First-principles data

CuZn (110) on top of polar orthorhombic hafnia-structured HfO₂ (100); r2SCAN+rVV10; equilibrium interfacial distance d0: 1.84 Å
CoAl (110) on top of LiF (110); r2SCAN+rVV10; equilibrium interfacial distance d0: 2.35 Å
Ni (111) on top of WO₂ (100); r2SCAN+rVV10; equilibrium interfacial distance d0: 1.73 Å
Ni (001) on top of BiOCl (001); r2SCAN+rVV10; equilibrium interfacial distance d0: 2.14 Å
Hf(0001) on LiYF4(112) (scheelite structure); r2SCAN+rVV10; equilibrium interfacial distance d0: 1.84 Å
Rh (001) on top of SrF₂ (111); r2SCAN+rVV10; equilibrium interfacial distance d0: 2.29 Å
Ti (0001) on top of LaScO₃ (100); r2SCAN+rVV10; equilibrium interfacial distance d0: 1.23 Å
Ce(001) on TiO2-ended BaTiO3(001) (cubic perovskite structure); r2SCAN+rVV10; equilibrium interfacial distance d0: 2.04 Å
Au(111) on LaAlO3(10−10) (rhombohedral perovskite structure); r2SCAN+rVV10; equilibrium interfacial distance d0: 1.93 Å
Cu (111) on top of diamond-structured C (001); r2SCAN+rVV10; equilibrium interfacial distance d0: 1.81 Å
TiN (001) on top of Sc₂O₃ (110); r2SCAN+rVV10; equilibrium interfacial distance d0: 1.97 Å
Sn (100) on top of MoO₃ (100); r2SCAN+rVV10; equilibrium interfacial distance d0: 2.38 Å
Rh (001) on top of quartz-structured GeO₂ (0001); r2SCAN+rVV10; equilibrium interfacial distance d0: 2.78 Å
Nb (110) on top of tetragonal zirconia-structured ZrO₂ (101); r2SCAN+rVV10; equilibrium interfacial distance d0: 1.38 Å
In (101) on top of La₂SiO₅ (1̄01); r2SCAN+rVV10; equilibrium interfacial distance d0: 2.28 Å
Au (001) on top of β-gallia-structured Al₂O₃ (100); r2SCAN+rVV10; equilibrium interfacial distance d0: 2.84 Å